The reaction HfCl4 → HfCl3* + Cl* at a full inhibitor layer of butanethiol (bound by BuSH → C4H9S* + ½ H2; 5.9 per nm²) on clean molybdenum (110) surface (1.54 nm² cell, gas at 10 Pa) was studied in transition-state theory on optB88-vdW//r2SCAN+rVV10 (remark: not checked against measurements; from a constrained structure, not a true saddle; the final products' energy is unknown; the inhibitors move aside, over an unknown barrier; the top may be a constrained point on the way into the layer; with estimated vibrations), where its log₁₀ of the net reaction rate per surface site (s⁻¹) at 150 °C, side reactions ignored equals -36.6, its log₁₀ of the net reaction rate per surface site (s⁻¹) at 250 °C, side reactions ignored equals -29.6 and its log₁₀ of the net reaction rate per surface site (s⁻¹) at 350 °C, side reactions ignored equals -24.8.